First-principles data

[RPBE//rev-vdW-DF2] the reaction Al(dmap)I* → AlI* + dmap* on Al-terminated NiAl(100), dmap: 1-dimethylamino-2-propoxide (remark: this method puts whole depositions too far uphill): ΔEr (each adsorbed species calculated separately) = -0.37 eV